DFT results

Calculations on a Ga atom (bonded to 4 O; 3.57 Å from the defect) at an O vacancy holding two H (charge 0; as two H on metals; the missing O was bonded to 1 In, 1 Ga and 1 Zn; nearest metals Ga at 1.7 Å, Zn at 1.8 Å, In at 2.7 Å, Zn at 2.8 Å and In at 3.5 Å) in low-density non-crystalline InGaZnO4 (mass density 5.24 g/cm³) with DFT-r2SCAN (remark: not checked against measurements; a learned potential made the glass; with the core hole its sign may differ) yield an initial-state Ga 1s binding-energy shift (relative to its element's mean in the defect-free film) of 0.16 eV and an initial-state Ga 1s binding-energy shift (relative to the same atom without the defect) of 0.04 eV. Calculations on a Ga atom (bonded to 4 O; 2.36 Å from the defect) at interstitial H (charge -1; as a hydroxyl; nearest metals Ga at 2.4 Å, Ga at 2.4 Å, Ga at 2.8 Å, Ga at 3.0 Å and Ga at 3.3 Å) in amorphous Ga2O3 with DFT-r2SCAN (remark: not checked against measurements; a learned potential made the glass; metals trap two of the electrons, and in HSE06 such forms are almost never as stable as charge +1; includes a lasting rearrangement of the glass; without the cell's charged background, about 0.2 eV higher per unit of positive charge; with the core hole its sign may differ) yield an initial-state Ga 1s binding-energy shift (relative to its element's mean in the defect-free film) of 0.41 eV and an initial-state Ga 1s binding-energy shift (relative to the same atom without the defect) of 0.05 eV. Calculations on a Ga atom (with a share of the trapped electrons; neighbours O at 1.89, 1.92 and 1.93 Å; nearest metal Ga at 2.47 Å; 1.39 Å from the defect) at an O vacancy (charge 0; the missing O was bonded to 2 Ga and 1 Zn; nearest metals Ga at 1.4 Å, Ga at 1.4 Å, Zn at 2.1 Å, In at 3.1 Å and Zn at 3.2 Å) in amorphous In-Ga-Zn-O (In:Ga:Zn = 1:1:2) with DFT-r2SCAN (remark: not checked against measurements; a learned potential made the glass; with the core hole its sign may differ) yield an initial-state Ga 1s binding-energy shift (relative to its element's mean in the defect-free film) of 0.57 eV and an initial-state Ga 1s binding-energy shift (relative to the same atom without the defect) of 0.78 eV. With DFT-r2SCAN, we obtain for a Ga atom (neighbours O at 1.88, 1.92, 1.97 and 1.98 Å; H at 1.78 Å; nearest metal Zn at 3.04 Å; 1.78 Å from the defect) at interstitial H (charge -1; as H on metal; nearest metals Ga at 1.8 Å, In at 2.0 Å, Zn at 2.5 Å, In at 3.1 Å and Ga at 3.2 Å) in amorphous In-Ga-Zn oxide (In:Ga:Zn = 2:1:1) (remark: not checked against measurements; a learned potential made the glass; usually not the lowest form at this charge; without the cell's charged background, about 0.2 eV higher per unit of positive charge; with the core hole its sign may differ) an initial-state Ga 1s binding-energy shift (relative to its element's mean in the defect-free film) of 0.18 eV and an initial-state Ga 1s binding-energy shift (relative to the same atom without the defect) of 0.08 eV. With DFT-r2SCAN, we obtain for a Ga atom (bonded to 5 O; to 4 O without the defect; 2.36 Å from the defect) at interstitial H (charge -1; as a hydroxyl; nearest metals Ga at 2.4 Å, Zn at 2.6 Å, In at 3.0 Å, Ga at 3.1 Å and Zn at 3.3 Å) in amorphous In-Ga-Zn oxide (In:Ga:Zn = 1:3:2) (remark: not checked against measurements; a learned potential made the glass; metals trap two of the electrons, and in HSE06 such forms are almost never as stable as charge +1; includes a lasting rearrangement of the glass; without the cell's charged background, about 0.2 eV higher per unit of positive charge; with the core hole its sign may differ) an initial-state Ga 1s binding-energy shift (relative to its element's mean in the defect-free film) of 0.14 eV and an initial-state Ga 1s binding-energy shift (relative to the same atom without the defect) of 0.39 eV. Calculations on a Ga atom (bonded to 5 O; 3.86 Å from the defect) at an O vacancy holding two H (charge 0; as two H on metals; the missing O was bonded to 1 In, 2 Ga and 1 Zn; nearest metals Zn at 1.9 Å, Ga at 2.0 Å, In at 2.2 Å, Ga at 3.0 Å and Ga at 3.2 Å) in amorphous In-Ga-Zn-O (In:Ga:Zn = 1:2:1) with DFT-r2SCAN (remark: not checked against measurements; a learned potential made the glass; includes a lasting rearrangement of the glass; with the core hole its sign may differ) yield an initial-state Ga 1s binding-energy shift (relative to its element's mean in the defect-free film) of 0.27 eV and an initial-state Ga 1s binding-energy shift (relative to the same atom without the defect) of -0.04 eV. Calculations on a Ga atom (bonded to 4 O; 3.99 Å from the defect) at interstitial H (charge +1; as a hydroxyl; nearest metals Zn at 2.4 Å, In at 2.5 Å, Zn at 2.6 Å, In at 2.7 Å and Ga at 3.0 Å) in amorphous In-Ga-Zn-O (In:Ga:Zn = 4:2:3) with DFT-r2SCAN (remark: not checked against measurements; a learned potential made the glass; without the cell's charged background, about 0.2 eV higher per unit of positive charge; with the core hole its sign may differ) yield an initial-state Ga 1s binding-energy shift (relative to its element's mean in the defect-free film) of -0.16 eV and an initial-state Ga 1s binding-energy shift (relative to the same atom without the defect) of 0.09 eV. Calculations on a Ga atom (bonded to 4 O; 3.83 Å from the defect) at interstitial H (charge -1; as a hydroxyl; nearest metals Zn at 2.4 Å, Zn at 2.4 Å, In at 2.6 Å, Zn at 2.7 Å and Zn at 2.7 Å) in amorphous In-Ga-Zn-O (In:Ga:Zn = 1:3:6) with DFT-r2SCAN (remark: not checked against measurements; a learned potential made the glass; metals trap two of the electrons, and in HSE06 such forms are almost never as stable as charge +1; without the cell's charged background, about 0.2 eV higher per unit of positive charge; with the core hole its sign may differ) yield an initial-state Ga 1s binding-energy shift (relative to its element's mean in the defect-free film) of -0.09 eV and an initial-state Ga 1s binding-energy shift (relative to the same atom without the defect) of 0.06 eV. Calculations on a Ga atom (bonded to 4 O; 3.36 Å from the defect) at an O vacancy (charge +2; the missing O was bonded to 2 In and 1 Ga; nearest metals In at 2.2 Å, In at 2.4 Å, Ga at 2.8 Å, Ga at 3.1 Å and Ga at 3.4 Å) in amorphous In-Ga-O with In:Ga = 1:1 with DFT-r2SCAN (remark: not checked against measurements; a learned potential made the glass; includes a lasting rearrangement of the glass; without the cell's charged background, about 0.2 eV higher per unit of positive charge; with the core hole its sign may differ) yield an initial-state Ga 1s binding-energy shift (relative to its element's mean in the defect-free film) of 0.07 eV and an initial-state Ga 1s binding-energy shift (relative to the same atom without the defect) of 0.17 eV. Calculations on a Ga atom (bonded to 4 O; to 5 O without the defect; 3.46 Å from the defect) at interstitial H (charge +1; as a hydroxyl; nearest metals Zn at 2.5 Å, In at 2.5 Å, Zn at 2.7 Å, In at 2.8 Å and Ga at 3.5 Å) in amorphous In-Ga-Zn-O (In:Ga:Zn = 3:1:2) with DFT-r2SCAN (remark: not checked against measurements; a learned potential made the glass; includes a lasting rearrangement of the glass; without the cell's charged background, about 0.2 eV higher per unit of positive charge; with the core hole its sign may differ) yield an initial-state Ga 1s binding-energy shift (relative to its element's mean in the defect-free film) of -0.24 eV and an initial-state Ga 1s binding-energy shift (relative to the same atom without the defect) of 0.09 eV. Calculations on a Ga atom (bonded to 4 O; 3.36 Å from the defect) at interstitial H (charge -1; as H on metal; nearest metals Zn at 1.7 Å, Ga at 1.7 Å, Ga at 3.1 Å, Ga at 3.4 Å and Zn at 3.5 Å) in amorphous In-Ga-Zn-O (In:Ga:Zn = 2:2:1) with DFT-r2SCAN (remark: not checked against measurements; a learned potential made the glass; usually not the lowest form at this charge; without the cell's charged background, about 0.2 eV higher per unit of positive charge; with the core hole its sign may differ) yield an initial-state Ga 1s binding-energy shift (relative to its element's mean in the defect-free film) of 0.06 eV and an initial-state Ga 1s binding-energy shift (relative to the same atom without the defect) of 0.14 eV. Calculations on a Ga atom (bonded to 6 O; to 5 O without the defect; 3.82 Å from the defect) at an O vacancy holding one H (charge -1; as H on metal; the missing O was bonded to 2 Ga and 1 Zn; nearest metals Ga at 1.4 Å, Zn at 1.5 Å, Ga at 2.1 Å, Zn at 3.1 Å and Ga at 3.3 Å) in amorphous Ga-Zn-O with Ga:Zn = 2:1 with DFT-r2SCAN (remark: not checked against measurements; a learned potential made the glass; metals trap two of the electrons, and in HSE06 such forms are almost never as stable as charge +1; without the cell's charged background, about 0.2 eV higher per unit of positive charge; with the core hole its sign may differ) yield an initial-state Ga 1s binding-energy shift (relative to its element's mean in the defect-free film) of -0.28 eV and an initial-state Ga 1s binding-energy shift (relative to the same atom without the defect) of -0.19 eV.